Calculations on Heusler AlCu2Ti with HSE yield a density of states within about 0.2 eV of the Fermi level of 0.310 states/eV per atom and a mean Fermi velocity of 6.976 10⁵ m/s. With r²SCAN, we obtain for the Co-Ag-Al compound CoAgAl in No. 156 (remark: without LO-TO splitting) a highest zone-center phonon frequency of 334 cm⁻¹. Calculations on the Hf-Nb-Ag compound HfNbAg in No. 107 with r²SCAN yield an elastic Debye temperature of 217.6 K. Calculations on KMg2F5 in Immm with GGA-PBEsol yield a calculated band gap of 6.35 eV. With GGA-PBEsol, we obtain for C15 LaOs2 in Fd-3m a density of 15.35 g/cm³, a mean distance to the nearest neighbour of 2.864 Å, a lattice constant a of 7.660 Å and a mean distance from the La site to its 16 nearest neighbours of 3.211 Å. In the lab, it shows a = 7.737 Å (C15). With r²SCAN, we obtain for the Ta-Mn-Al compound Ta2Mn3Al in No. 123 (ε_biax = -2.4% in the (110) plane) a density of states within about 0.2 eV of the Fermi level of 0.742 states/eV per atom, a spin polarisation near the Fermi level of 9.94 % and a largest spin moment on one atom of 2.383 μB. Calculations on Ge2Ni3Si2Zr in No. 6 with r²SCAN yield a formation energy of -0.34 eV per atom. With B3PW91, we obtain for lead(IV) sulfide in No. 186 a calculated band gap of 1.10 eV. With SevenNet-0 (machine-learned potential), we obtain for the Pt-Cd compound Pt3Cd7 in No. 229 a volume of 21.9 Å³ per atom. Calculations on L12 Pd3Sn in No. 221 with optB88-vdW yield a calculated band gap of 0.00 eV. With MS-PBEl, we obtain for MgSn2I6 in C2/m (on the lattice of MgGe2I6) a mean electron effective mass of 0.52 electron masses. With HSE, we obtain for infinite-layer GdNiO2 a formation energy of -2.35 eV per atom. Calculations on the Fe-Pt-Ga compound FePt2Ga in No. 123 with HSE yield a calculated band gap of 0.00 eV. Calculations on the Au-In-Bi compound Au2InBi2 in No. 194 with r²SCAN yield a lattice constant a of 4.745 Å, a lattice constant c of 13.49 Å, a density of 11.70 g/cm³ and a mean distance to the nearest neighbour of 2.870 Å. Calculations on tungsten digermanide in No. 139 with r2SCAN+SOC yield a volume of 15.1 Å³ per atom. Calculations on C28H10F8S4 in P21/c with HSE06+D3 yield a calculated band gap of 2.30 eV.